DFT results

## Mo in Im$\bar{3}$m, ordered alloy with Sc on 1 of 16 Mo sites, neutral Mo$_{15}$Sc supercell, space group Pm-3m
DFT (PBEsol) results
average lattice parameter a referred to the host unit cell: 3.141 Å